TASK on r²SCAN geometries gives V-doped Ge (Fd-3m, 3.12 at.% substitutional V, 1.4×10²¹ cm⁻³) (periodically repeated neutral dopants, lattice constants fixed at the undoped r2SCAN values, no SOC, L-point conduction band edge) (remark: not checked against measurements; the valence band edge is ill-defined) a mean energy of the majority-spin V d level in the valence band above the valence band edge of -0.99 eV, a bottom of the majority-spin V d level in the valence band (above the valence band edge) of -2.19 eV, a top of the majority-spin V d level in the valence band above the valence band edge of -0.63 eV, a fractional occupation of the majority-channel V d level in the valence band of 100 % and a share on V of the majority-spin V d level in the valence band of 54 %.